Compound  Space group  Case  Functional  Remark  Result
AgHgLi₆  #123  -  PW91  -  V/N 16.5 Å^3/atom
CeFeCoP₂  #119  -  PET-OMat-S (machine-learned potential)  -  minimum optical phonon frequency ω_min at the Γ point (imaginary modes negative) 120.9 cm-1
ZrSeTe  -  atomically thin sheet  PBE  -  electron work function 4.91 eV
HfTa₂Ge₆  #21  neutral Ge-site vacancy (V(Ge)) (next to 5 Ge, 3 Hf and 2 Ta), 36-atom cell  LAK  -  D(E) averaged from about 0.4 eV below to about 0.4 eV above E_F 0.298 states/eV per atom
GeIn₂Te₄  #166  atomically thin sheet, 1 layer  r2SCAN+rVV10  -  formation energy per atom -0.23 eV per atom
ordered GeS₀.₅Se₀.₅  #26  atomically thin sheet, 3 layers  LDA  doubtful  electron affinity (EA) 3.77 eV
(112̄0)-oriented PbSnSeTe surface  #160  6.7 Å film  LAK  doubtful: it includes the strain energy of another functional's geometry  surface energy per unit area 0.32 J m⁻²
(110)-oriented TaNi₂ surface  #139  9.0 Å film  EAM (force field)  -  surface energy per unit area 2.03 J m⁻²